DFT results

PBEsol gives ordered Sc0.5In0.5N (C2/m, monoclinic) (remark: doubtful) an electron band mass of 0.41 m0.
PBE predicts that ScYAl2O6 (P4/mmm, tetragonal) (at 20 GPa) has a volume per atom of 9.2 A^3/atom.
PBEsol predicts that Ta2NbN3 (Imm2, orthorhombic) (-2.25% uniaxial strain along [010], other dimensions held) has an average nearest-neighbor distance of 2.192 angstrom, a min. N–1NN distance of 2.187 angstrom and a maximum first-shell N–neighbour separation r_max of 2.204 angstrom.
PBE+D3(BJ) predicts that HfTe2 (P-3m1) has a volume per atom of 28.7 A^3/atom.